Computed values

Antimony-site germanium in ordered AlAs0.5Sb0.5 (C2/m) (site fraction 1/18) was studied in DFT-r2SCAN (remark: doubtful: it includes the strain energy of another functional's geometry), where its substitution energy equals 0.45 eV.
Within r²SCAN+rVV10, sulfur-site chlorine (site 1 of 3) in K2Sn2S5 (potassium tin sulfide) (C2/c) (site fraction 1/20) (remark: doubtful: it includes the strain energy of another functional's geometry) is found to have a substitution energy of 0.08 eV.
Tantalum-site chromium (site 1 of 2) in 6R-TaS2 (R3m) (site fraction 1/8) was studied in DFT-r2SCAN (remark: doubtful: it includes the strain energy of another functional's geometry), where its substitution energy equals 0.57 eV.
Within PET-MAD-S 1.6 (machine-learned potential), K substituting for La in La3TiBi5 (P63/mcm) (1 in 12) is found to have a substitution energy of 1.88 eV.
Copper-site manganese in intermetallic Co9AgCu2 (C2/m) (site fraction 1/8) was studied in PET-OMat-S (machine-learned potential), where its substitution energy equals -0.20 eV.
Within MACE-MPA-0 (machine-learned potential), tin-site gallium in La4SnSb2 (lanthanum tin antimonide) (I-42d) (site fraction 1/4) is found to have a substitution energy of 0.70 eV.
Pd substituting for Rh in RhNi3Al4 (P4/mmm) (1 in 4) was studied in DFT-PBEsol, where its substitution energy equals 0.50 eV.
Ge substituting for Ga in Sc3GaCN (P-3m1) (1 in 6) was studied in DFT-r2SCAN, where its substitution energy equals -0.51 eV.
Within DFT-HSE06, indium-site lead (site 3 of 3) in YIn6GaN8 (yttrium indium gallium nitride) (P-42m) (site fraction 1/12) (remark: doubtful: it includes the strain energy of another functional's geometry) is found to have a substitution energy of 2.14 eV.
Scandium-site bismuth in ScTe (scandium telluride) (P63/mmc) (site fraction 1/16) was studied in DFT-HSE06, where its substitution energy equals 3.68 eV.
Niobium-site cadmium in C15 NbCr2 (Fd-3m) (site fraction 1/8) was studied in rev-vdW-DF2 (remark: doubtful: it includes the strain energy of another functional's geometry), where its substitution energy equals 1.30 eV.
Within PET-OMat-S+D3(BJ) (machine-learned potential), tellurium-site arsenic in BeTe (beryllium telluride) (R-3m) (site fraction 1/26) is found to have a substitution energy of 0.57 eV.
Indium-site gallium in intermetallic Ag5In (R32) (site fraction 1/4) was studied in SevenNet-l3i5 (machine-learned potential), where its substitution energy equals 0.12 eV.
Palladium-site platinum (site 1 of 2) in intermetallic Pd2In (Pnma) (site fraction 1/16) was studied in optPBE-vdW (remark: doubtful: it includes the strain energy of another functional's geometry), where its substitution energy equals 0.12 eV.
Carbon-site nitrogen in LaCo3CuC (lanthanum cobalt copper carbide) (P6/mmm) (site fraction 1/6) was studied in BEEF-vdW (remark: doubtful: it includes the strain energy of another functional's geometry), where its substitution energy equals 0.01 eV.
Platinum-site silicon (site 2 of 2) in D024 TiPt3 (P63/mmc) (site fraction 1/24) was studied in rev-vdW-DF2 (remark: doubtful: it includes the strain energy of another functional's geometry), where its substitution energy equals 0.74 eV.